Crystal	Space group	System	Functional	Heat of formation [eV per atom]
C4Hf2NbTa	Imma	Imma order with 62% unlike pairs	PET-MAD-S 1.6 (machine-learned potential)	-0.93